At the DFT-PBEsol level, the Al solute atom at the (111) surface of cubic iridium (Ir) (space group Fm$\bar{3}$m) (unreconstructed, with the B step (close-packed, with a triangular microfacet), on the vicinal (332) surface with terraces 12.5 Å wide, one Al per 8.1 Å of step, with Al as an adatom on the terrace, in an fcc hollow) shows a height h above the ideal (unrelaxed) terrace of 1.85 angstrom and a shortest aluminum-iridium distance of 2.46 angstrom.
According to PBEsol (partly with r2SCAN force constants) + T-matrix and Boltzmann transport, an interstitial sodium atom in cubic indium oxide (charge +1, no free-carrier scattering, 1e20 defects/cm³, 300 K, relaxation-time approximation) (remark: the same calculation in r2SCAN missed its lab check on dopants that give free carriers; the defect's scattering is probably a little low) has a vibrational frequency below which modes carry 50% of the phonon heat flux of 1.4 THz and a MFP below which phonons contribute 50% of the lattice thermal conductivity of 130 nm.
According to HSE06 ΔSCF on r2SCAN+rVV10 geometries, a surface Al atom (bonded to 3 N, and to Br of the adsorbate; 1.7 Å below the adsorbate-free surface's top heavy atom) beside reacted HBr (split into Br (on Al) and H (on F)) on AlN(0001), with three F for every four top Al atoms (coverage 1.00 per nm²) (remark: its lab check passed, but had no case like this; the slab has an unscreened polarization field; the slab's own field lowers the top's lines by roughly 0.55 eV against the substrate's; other products may be lower) has an Al 2p3/2 relative binding energy (substrate line set to zero) of 0.26 eV.
At the transition-state theory with Eckart tunneling on ωB97M-V//ωB97X-D3(BJ) level, the metathesis reaction WHF$_5$ + AlH$_3$ → WH$_2$F$_4$ + AlH$_2$F in the gas phase (remark: not checked against measurements; in ωB97M-V at 300 °C it's limited by collisions, so only an upper bound; one step's saddle wasn't found in DFT; overstated, as the saddle lies below the reactants; the pair may be trapped as a complex) shows a log10 P$_{rxn}$ (per collision, T = 100 °C, high-pressure limit) of 0.0, a log10 P$_{rxn}$ (per collision, T = 200 °C, high-pressure limit) of 0.0, a log10 P$_{rxn}$ (per collision, T = 300 °C, high-pressure limit) of 0.0 and a log10 P$_{rxn}$ (per collision, T = 400 °C, high-pressure limit) of 0.0.
According to rev-vdW-DF2, a 6-atom Zn cluster on monolayer MoSe2 (unreacted with the surface) (remark: the same calculation in r2SCAN+rVV10 missed its lab check; a larger cell may hold a lower, longer shape) has an E(heaped or upright) − E(flat-lying) of 0.24 eV.
According to PBEsol on rescaled r2SCAN geometries, a free-standing 1.1 nm thick (100) film of TaN (space group Fm-3m) (5 atomic layers, 300 K, current along [001]) (remark: not checked against measurements) has a G$_{ball}$/W (ΔE$_F$ = -0.2 eV) of 12.9 G₀/nm, a G$_{ball}$/W (ΔE$_F$ = -0.1 eV) of 12.8 G₀/nm, a G$_{ball}$/W (ΔE$_F$ = +0.1 eV) of 14.9 G₀/nm and a G$_{ball}$/W (ΔE$_F$ = +0.2 eV) of 14.7 G₀/nm.
According to LAK on r2SCAN geometries, an O atom (bonded to 1 In and 2 Ga; 2.60 Å from the defect) at an O vacancy holding one H (charge -1; as H on metal; the missing O was bonded to 1 In and 2 Ga; nearest metals Ga at 1.7 Å, In at 1.8 Å, Ga at 2.2 Å, Ga at 3.2 Å and Ga at 3.3 Å) in amorphous In-Ga oxide (In:Ga = 1:5) (remark: such values missed their lab check; a learned potential made the glass; metals trap two of the electrons, and in HSE06 such forms are almost never as stable as charge +1) has a nuclear quadrupole coupling constant C_Q of ¹⁷O of 5.77 MHz.
At the rev-vdW-DF2 level, the surface reaction CH$_3$CH(CH$_3$)OH_ads → CH$_3$CH(CH$_3$)O_ads + H_ads on Mo(110) with 2.9 × 10¹⁴ cm⁻² of preadsorbed (CH$_3$)$_3$CN (1.75 nm² cell) shows an O-H bond length in the transition state (breaking bond) of 1.19 angstrom, an abs(ν$_{imag}$) at the TS, rigid slab of 1184 cm-1, a net QTAIM charge on the adsorbate in the transition state of -0.38 e and a ZPVE correction to the forward barrier height of -0.16 eV.
According to harmonic transition-state theory on RPBE//rev-vdW-DF2, the elementary step Rh(CH$_2$CHCH$_2$)$_3$* → Rh(CH$_2$CHCH$_2$)$_2$* + CH$_2$CHCH$_2$* over Rh(211) in the presence of 7.3 preadsorbed CO species per nm² (1.78 nm² cell) (remark: an adsorbed state may be short-lived; may be too fast, as any rise to the separated fragments isn't counted; the reactant is unbound in this method, so this means little) has a log10 of the forward rate constant in s⁻¹ at 200 °C of 11.9, a log10 of the forward rate constant in s⁻¹ at 300 °C of 12.0 and a log10 of the forward rate constant in s⁻¹ at 400 °C of 12.1.
At the r2SCAN + T-matrix and Boltzmann transport level, a zirconium substitutional on boron in cubic boron nitride (neutral, 1 unpaired electron, 1e20 defects/cm³) (remark: this method missed its lab check; leaves out scattering by the defect's spin or reorientation; the force constants are rough) shows a κ$_L$ (300 K, boundary MFP 20 nm) of 52.2 W/m·K, a κ$_L$ (300 K, boundary MFP 100 nm) of 117 W/m·K and a κ$_L$ (300 K, boundary MFP 1000 nm) of 181 W/m·K.
At the HSE06//r2SCAN+rVV10 level, the reaction HCl(g) → Cl(surface) + 1/2 H2(g) on restructured clean β-Si$_3$N$_4$(0001) after a surface chlorine uptake of 12.0 atoms nm⁻² (1.50 nm² cell) (remark: not checked against measurements; a rebuilt layer, which a real surface needn't reach; its edge-sharing tetrahedra may be unusually reactive) shows a ΔE$_r$ averaged over coverage from 0 to this value of -0.41 eV.
At the DFT-HSE06 level, near-interface oxygen vacancy in a-La$_2$O$_3$/a-HfO$_2$ (4.3 Å into the amorphous HfO2 from interface 1, at a site bonded to 3 Hf, Fermi level at the VBM of amorphous La2O3, against O2 molecules) (remark: one site in one model; a nearby site is lower; a lower state of another sort isn't counted; includes a wider rearrangement of the stack; a lower structure may be missing; not checked against measurements) shows a defect formation energy E$_f$ for q = +2 of 0.99 eV.
At the DFT-r2SCAN level, an O atom (bonded to 2 In and 2 Zn; 2.59 Å from the defect) at an O vacancy (charge +2; the missing O was bonded to 4 In; nearest metals In at 2.3 Å, In at 2.7 Å, In at 2.7 Å, In at 2.8 Å and In at 3.4 Å) in a-In-Zn-O (cation ratio In:Zn = 5:1) (remark: such values missed their lab check; a learned potential made the glass) shows a nuclear quadrupole coupling constant C_Q of ¹⁷O of -1.58 MHz and a η$_Q$ of 0.64.
According to DFT-PBEsol, 12.5 cat% Y-doped polar orthorhombic HfO$_2$ (Pca21) with charge-compensating vacancies on 3.12% of the oxygen sites and dopants sequentially filling neighboring cation layers perpendicular to the c axis (stress-free, Hf28Y4O62 cell, lowest unconstrained path found for polarization reversal in 32 formula units) (remark: not checked against measurements; a more distorted form of the stress-free polar phase is lower) has a switching barrier E$_b$ of 18.6 meV per formula unit.
According to DD-PBE0 on HSE06 geometries, a zinc substitutional on gallium next to a fluorine substitutional on oxygen in β-gallium oxide (charge +1, spin 1/2, on the Ga site with 4 O at a mean 1.84 Å and the O site with 3 Ga at a mean 1.91 Å, about C1 symmetry) has a spin population summed over all F atoms of 0.00 electrons, a spin population summed over all Ga atoms of -0.02 electrons, a spin population summed over all O atoms of 1.02 electrons and a spin population summed over all Zn atoms of 0.00 electrons.
According to PBEsol ΔSCF on r2SCAN+rVV10 geometries, a C atom (in C4H10AlO; bonded to H, O and 2 C) of the adsorbed product of the step AlMe2(OiPr) → AlMe(OiPr)* + Me* on clean W(110) surface (coverage 0.88 per nm²) (remark: not checked against measurements; the product may have lower forms) has a core-level C 1s binding-energy shift (relative to C bonded to H, O and 2 C in gaseous AlMe2(OiPr), after adding the adsorbate-free surface's work function) of -0.74 eV.
At the DFT-PBEsol level, the band of the rock of CH3 bonded to C (mixed with the N-C stretch of CH2 bonded to C and N; C-C stretch of CH3 bonded to C; the 2nd highest in wavenumber of 3 such; one mode per cell) at the reacting site before the step O-H* + O-Hf(NEtMe)3* → (O)2Hf(NEtMe)2* + HNEtMe (earlier: Hf(NEtMe)4 binds at O-H and loses NEtMe as HNEtMe) on amorphous SiO$_2$ surface with 4.1 OH groups per nm² (1.5 nm² cell) (remark: such values missed their lab check in r2SCAN+rVV10; one small patch, and a learned potential made the glass) shows a band position (harmonic approximation) of 879 cm-1.
At the DFT-HSE06 level, arsenic at a substitutional site next to arsenic at a substitutional site in diamond cubic silicon (space group Fd$\bar{3}$m) (net spin 0 μB at charge +2 and 1 μB at charge +1) (remark: the pair isn't bound at some charges; from an extrapolated curve; such barriers missed their lab check, and real ones can be far lower) shows a classical barrier to electron trapping by the defect in charge state +2, from configuration-coordinate curves of 0.54 eV.
At the PBEsol on r2SCAN geometries level, magnesium diffusing by the vacancy mechanism in hexagonal Ta$_2$AlC (tantalum aluminum carbide) (space group P6$_3$/mmc) (on Al's site, paired with a vacancy of Al) (remark: the same calculation in r2SCAN missed its lab check) shows a diffusion activation energy at constant vacancy concentration of 0.87 eV.
At the HSE06 on r2SCAN+rVV10 geometries level, polar orthorhombic (Pca21) ZrO2 with La on 6.25% of the cation sites and Nb on 6.25% of the cation sites ((001) film at 0% biaxial strain, one quasi-random Zr28La2Nb2O64 cell, uniform polarization reversal through the tetragonal structure) (remark: not checked against measurements) shows a switching barrier E$_b$ of 21.3 meV per formula unit.
According to DD-RSH-CAM, a lithium substitutional on germanium in alpha-quartz germanium dioxide has a d$_{NN}$(Li–O) at q = -1 of 1.76 angstrom, a Li displacement from the ideal lattice site, charge state -1 of 0.31 angstrom, a d$_{NN}$(Li–O) at q = -2 of 1.81 angstrom, a Li displacement from the ideal lattice site, charge state -2 of 0.42 angstrom, a d$_{NN}$(Li–O) at q = -3 of 1.87 angstrom and a Li displacement from the ideal lattice site, charge state -3 of 0.20 angstrom.
At the optB88-vdW//rev-vdW-DF2 level, RuH$_2$(PF$_3$)$_4$ on PF$_3$-precovered Ru(0001) (1.9 PF$_3$/nm²) (1.59 nm² cell) (remark: the same calculation in rev-vdW-DF2 missed its lab check on clean surfaces; an adsorbed state may be short-lived; it may split as it lands) shows an adsorbate binding energy (negative = attractive) of -1.20 eV.
According to r2SCAN with a full core hole, an O atom (neighbours Zn at 2.05 Å (which has 4 O), In at 2.19 Å (5 O), In at 2.22 Å (6 O), In at 2.30 Å (5 O), Zn at 2.33 Å (5 O)) in a-In-Zn-O (cation ratio In:Zn = 1:2) (defect-free, quenched sample 1, 1 eV broadening, energy scale calibrated to ZnO's measured peak) (remark: not checked against measurements; a learned potential made the glass) has an O K-edge XAS peak cross-section (1st of 3 peaks) of 1.15 Mb, an absolute height of the 2nd of 3 peaks in the oxygen K-edge absorption spectrum of 0.69 Mb and an absolute height of the 3rd of 3 oxygen K-edge absorption peaks of 0.62 Mb.
According to DFT-PBEsol, non-centrosymmetric orthorhombic ZrO$_2$ (Pca2_1) with a cation-site Al fraction of 12.5%, a compensating O-site vacancy fraction of 3.12% and dopant clustering on adjacent sites (stress-free, Zr28Al4O62 cell, uniform polarization reversal with the polar and spacer layers swapping roles) (remark: the same calculation in r2SCAN+rVV10 missed its lab check; real films switch at far lower fields) has an ideal coercive field from the steepest point of the switching energy profile, forward of 6.0 MV/cm and an E$_c$ (intrinsic, max. path slope, backward) of 5.7 MV/cm.
At the level of a mean-field microkinetic model on optB88-vdW//rev-vdW-DF2 (worse than guessing on published processes), thermal ALD of Ni on Ni(111) from Ni(dmap)2, then O2, then NH3 (doses: 10 Pa for 2 s then 100 Pa for 10 s then 100 Pa for 10 s, with 5 s purges, dmap: 1-dimethylamino-2-propoxide) (remark: this model missed its lab check; the model has no sink for the precursor's carbon, so any that stays limits growth; saturation is unsure, as dense layers rebuild the surface; unlimited, CVD-like growth from an endless supply of gas, with solid C favoured) shows a net growth per cycle of nickel at a deposition temperature of 300 °C of 51 atoms/nm² and a net growth per cycle of nickel at a deposition temperature of 400 °C of 85 atoms/nm².
At the LAK on r2SCAN geometries level, an O atom (bonded to 4 Zn; 3.64 Å from the defect) at interstitial H (charge -1; as a hydroxyl; nearest metals Zn at 2.4 Å, Zn at 2.4 Å, Zn at 2.6 Å, Zn at 2.8 Å and In at 2.9 Å) in a-In-Zn-O (cation ratio In:Zn = 1:5) (remark: such values missed their lab check; a learned potential made the glass; it may ionize in a larger cell; metals trap two of the electrons, and in HSE06 such forms are almost never as stable as charge +1) shows a nuclear quadrupole coupling constant C_Q of ¹⁷O of -3.80 MHz.
At the r2SCAN+rVV10 level, the band of the bend of OH bonded to two Hf (the higher in wavenumber of 2 such; one mode per cell) at the reacting site after the step O-H* + ZrCl4 → O-ZrCl3* + HCl on hydroxylated monoclinic HfO2(-111), with 2.3 terminal OH and 2.3 bridging OH per nm² (1.3 nm² cell) (remark: not checked against measurements; the product may have lower forms) shows an IR band intensity per simulation cell (electric field along the surface normal) of 1.0 km/mol.
According to DFT-r2SCAN, Ta$_{i}$ migration in α-calcium fluoride (path: the lowest for long-range travel, charge +2) (remark: the supercell may bias an open shell's anisotropy; a doubtful electronic state; it may have changed its form; not checked against measurements) has a minimum hopping barrier among orientations at ε$_{biaxial}$ = +2% in the (001) plane of 2.695 eV.
According to ωB97M-V//r2SCAN+rVV10 with a CCSD(T) cluster correction, the reaction NH3(g) → NH2* + H* (dissociative adsorption) at the two atoms of one dimer (bare C and bare C) on otherwise H-passivated diamond(001)-2×1 (1.01 nm² cell) (remark: not checked against measurements) has an adsorption energy of the reactant before it reacts (negative values mean binding) of -0.22 eV and an E(product) − E(separated reactants) of -2.83 eV.
According to rev-vdW-DF2, Zr(cyclo[CCHCHCHCH]) adsorbed on Al-terminated D023-ZrAl3(110) has an adsorbate net charge from Bader charge analysis of -0.08 e, a Δφ on adsorption at 1.47 nm² per adsorbate of -0.16 eV and a highest harmonic wavenumber of the adsorbate of 3132 cm-1.
According to optB86b-vdW on r2SCAN geometries, a zinc substitutional on molybdenum in orthorhombic molybdenum mononitride (MoN) (space group Pnma) (rich limits set by the pure elements or spontaneous vacancies, ignoring other compounds) (remark: not checked against measurements; the perfect host can distort, which makes this less sure) has a dissolution energy of Zn from bulk Zn (Mo-rich) of 1.54 eV and a dissolution energy of Zn from bulk Zn (N-rich) of 0.47 eV.
At the HSE06 on r2SCAN geometries level, a Ga atom (bonded to 4 O; to 5 O without the defect; 3.56 Å from the defect) at an O vacancy (charge +2; the missing O was bonded to 1 Ga and 2 Zn; nearest metals Zn at 1.8 Å, Ga at 1.9 Å, Zn at 2.2 Å, Ga at 3.1 Å and Zn at 3.4 Å) in amorphous Ga-Zn oxide (Ga:Zn = 1:2) (remark: such values missed their lab check; a learned potential made the glass; includes a lasting rearrangement of the glass) shows a C_Q (e²qQ/h) of ⁷¹Ga of -13.5 MHz.